uncovered (110) face of tantalum, intact adsorbed EtSH, θ = 0.81 nm⁻² | r2SCAN on r2SCAN+rVV10 geometries (remark: at best metastable, as a reacted form is lower) | surface work function in the presence of the adsorbate 4.04 eV
uncovered (110) face of molybdenum, intact adsorbed Hf(NEt2)4, θ = 0.65 nm⁻² | r2SCAN on r2SCAN+rVV10 geometries | surface work function in the presence of the adsorbate 3.03 eV
Ru(0001)-(1×1)-H with H in all fcc hollows, intact adsorbed SO2, θ = 0.99 nm⁻² | r2SCAN on r2SCAN+rVV10 geometries (remark: a bond of the surface opens) | surface work function in the presence of the adsorbate 5.68 eV
bare Cu(100), intact adsorbed Ru(EtCp)2, coverage 0.99 per nm² | r2SCAN on r2SCAN+rVV10 geometries (remark: partly dissociated, with a bond stretched by over 18%) | surface work function in the presence of the adsorbate 3.25 eV
clean (100) facet of the cubic polymorph of TaN (distorted structure), reacted SnCl4 (split into Cl2Sn (on Ta) and 2 × Cl (on Ta)), θ = 0.65 nm⁻² | r2SCAN on r2SCAN+rVV10 geometries (remark: the thin slab distorts; the surface is metastable, as it has a lower form; other products may be lower) | surface work function in the presence of the adsorbate 4.43 eV
uncovered (0001) face of cobalt, intact adsorbed thiophene, θ = 1.19 nm⁻² | r2SCAN on r2SCAN+rVV10 geometries (remark: at best metastable, as a reacted form is lower) | surface work function in the presence of the adsorbate 3.84 eV
bare TiN(100), intact adsorbed TaF5, coverage 0.86 per nm² | r2SCAN on r2SCAN+rVV10 geometries | surface work function in the presence of the adsorbate 4.07 eV
bare TiSi2 (001) substrate (C54 phase), reacted SF4 (split into S (on Si and Ti), 3 × F (on Ti) and F (on Si and Ti)), θ = 0.64 nm⁻² | r2SCAN on r2SCAN+rVV10 geometries (remark: the thin slab distorts; the surface is metastable, as it has a lower form; other products may be lower) | surface work function in the presence of the adsorbate 4.75 eV
(111)-oriented CoSi2 with a bare surface ending in the atomic planes Si, Co, Si, reacted SiI4 (split into I2Si (on Co and Si) and 2 × I (on Co and Si)), θ = 0.91 nm⁻² | r2SCAN on r2SCAN+rVV10 geometries (remark: other products may be lower) | surface work function in the presence of the adsorbate 4.56 eV
uncovered (111) face of platinum, reacted B2H6 (split into B2H3 (on Pt) and 3 × H (on Pt)), θ = 0.94 nm⁻² | r2SCAN on r2SCAN+rVV10 geometries (remark: other products may be lower) | surface work function in the presence of the adsorbate 5.42 eV